Calculated properties

[HSEsol] Rb2TiF5 (010) (Immm), d_slab = 12.6 Å: maximum site-projected spin moment = 0.781 μ_B
[PBEsol+D3(BJ)] InGa2Al3P6 (P3m1), neutral In vacancy, 48-atom cell: maximum site-projected spin moment = 0.263 μ_B